Calculated properties

Compound  Symmetry  Case  Theory  Theoretical electronic band gap [eV]  measured
BaPa2O6  C2/m, No. 12  -  DD-r²SCANH with spin-orbit coupling  5.02  -
AgZn2GaS4  I-42m, No. 121  -  HSE  2.65  -
In3GaO6  Ia-3, No. 206  -  DD-RSH-CAM with spin-orbit coupling  3.81  -
Mg6Nb5O17(PO4)  P1, No. 1  -  r²SCANh  4.92  -
TaNbB4  P6/mmm, No. 191  -  r²SCAN  0.00  -
La2AlRhO6  R-3, No. 148  -  TASK  2.13  -
delafossite CuCoO2  R-3m, No. 166  -  r²SCAN+U  1.33  -
Mg2InN  P63/mmc, No. 194  -  r²SCAN  0.00  -
Cs2S2  Immm  -  r²SCAN  2.01  -
Na4LiInO4  Pmmn, No. 59  -  HSE  3.41  -
Ca8MgCd3As4Te6  P-3m1  -  HSE  1.79  -
MgWN2  R3m, No. 160  -  TASK  1.40  -
LiMg2InTe4  Pmn21, No. 31  -  r²SCAN+rVV10  2.17  -
Li2MgSnSe4  P212121, No. 19  -  HSE  2.40  Li2MgSnSe4 (orthorhombic): band gap = 2.62 eV
Ca2CdO3  C2/m, No. 12  -  r²SCAN+rVV10  3.06  -
NiCr2O7 (nickel(II) dichromate)  R-3, No. 148  -  r²SCAN+U+rVV10  2.07  -
Ba2TaAs3  Pnma, No. 62  no spin  r²SCAN+rVV10  0.65  -
Tl2YSb4O12Cl  P-31c, No. 163  -  r²SCAN+rVV10  1.63  -
CrB6O12  R-3, No. 148  -  HSE  2.46  -
Pb3HfO8  P2  -  HSE  1.85  -
CaCdS2  R-3m, No. 166  -  HSE  3.46  -
Na3La(O2)3  P1, No. 1  -  DD-RSH-CAM with spin-orbit coupling  7.61  -
YGaF6  R-3  -  r²SCAN  7.77  -
Ba2NiNbO6  R3m, No. 160  -  r²SCAN+U  0.00  -
AlTaN2  P63mc  -  DD-RSH-CAM with spin-orbit coupling  1.10  -
Bi2Ge3Se6  R3m  -  HSE  0.00  -
HfSnS3  P21/m, No. 11  -  HSE06+D3  1.23  -
Bi6O8S  R-3  -  DD-RSH-CAM with spin-orbit coupling  3.09  -
NiHf2S4  P-1, No. 2  -  r²SCAN  0.27  -
MgGa2GeP4  Pc  -  HSE  1.71  -
Si3N4 (trisilicon tetranitride)  P63/m, No. 176  -  HSE  5.54  Si3N4 (amorphous): band gap = 5.0 eV (approximate value)
ZrTa2SnC2  R-3m, No. 166  -  r²SCAN  0.00  -